Simulation summary

1. RbMgBO3 in P213: DFT-r2SCAN mean atomic volume 14 Å³/atom
2. Sc2BiTe in Pbcm: DFT-r2SCAN bulk modulus K 64 GPa
3. Y2Ag3Cd3 in R3m: r2SCAN+rVV10 net spin moment 0.0 μB per atom
4. CuGaTeS in I212121: r2SCAN+rVV10 bulk modulus K 70 GPa
5. Ga7AlO12 in P-1, interstitial Cl: r2SCAN, against HSE06's band edges donor ionization energy 1.59 eV, acceptor ionisation energy (E_A − E_V) 2.79 eV, deepest defect level measured from the nearest band edge 1.59 eV
6. ilmenite-type MgSnO3 in R-3, ion: Cu, by: interstitial, directions: 1: r2SCAN (on a learned potential's structures, which DFT didn't relax again where its forces were small, with any size correction from that potential's own relaxations) lowest energy barrier for long-range migration of interstitial Cu 1.127 eV
7. Zr6N(10-10) slab in P-3m1: DFT-r2SCAN γ_surf 1.9 J/m^2
8. Ba2CuZn(0001) slab in P63/mmc: RPBE DFT (RPBE) adsorption energy for N* -0.28 eV
9. HoNbB4(0001) slab in P6/mmm: DFT-r2SCAN E_ad (intact NH3, r2SCAN) -1.09 eV
10. Sc4GeS3 in C2/m: r2SCAN+rVV10 mean atomic volume 18 Å³/atom
11. Sm5Zn4In in P4/mmm: DFT-r2SCAN bulk modulus K 59 GPa
12. MnNbCl6 in P-31c: r2SCAN+U+rVV10 mean atomic volume 25 Å³/atom
13. 3R-Pr5Ni19: DFT-r2SCAN mean atomic volume 14 Å³/atom
14. BaZrGe3O9 in P-6c2: DFT-r2SCAN bulk modulus K 96 GPa
15. Hg2Mo2TeO9 in P21/c: r2SCAN+rVV10 (remark: with most of the surface rearranged) equilibrium crystal shape (ECS) elongation 1.01, Wulff shape flatness 1.31, percentage of total facet area from the dominant form in the equilibrium morphology 40 %, ⟨γ⟩_Wulff 0.56 J/m^2, energy of formation of a 5 nm nanocrystal -1.475 eV per atom, sphericity (Wulff construction) 0.91
16. LaPd6Te2(001) slab in I4mm: DFT-r2SCAN energy of oxygen adsorption with the regularized-restored SCAN (r²SCAN) functional 1.88 eV, adsorption energy of CO calculated with the r²SCAN functional -1.14 eV, r2SCAN adsorption energy of O relative to that of CO 3.022 eV
17. TlAuCl4 in C2/c, V_Cl^{0}, Cl-rich regime: r2SCAN+rVV10 E_f 1.8 eV
18. skutterudite Sn3Ir2Te3 in R-3: DFT-HSE06 calculated min. direct gap 1.14 eV, calculated band gap with SOC 1.13 eV
19. cubic perovskite RbPaO3: DFT-r2SCAN bulk modulus K 143 GPa
20. U2CoGe2 in C2/m, (11-2) surface: DFT-r2SCAN γ_surf 1.4 J/m^2
21. MgGa2SiN4 in Pmn21: DFT-HSE06 calculated E_g 4.5 eV
22. Na2Au3Zn in R-3m: r2SCAN+rVV10 shear modulus of elasticity 30 GPa, E 81 GPa
23. Li5Ni5Sn2O12 in C2: DFT-HSE06 formation energy from the elements -1.7 eV per atom
24. La2In3Sn3 in Pmmm: DFT-r2SCAN shear modulus of elasticity 26 GPa, E 68 GPa